First-principles data

tetragonal KIrO₄ (I4₁/a, #88) by r²SCAN => atomic volume 17.0 Å³ per atom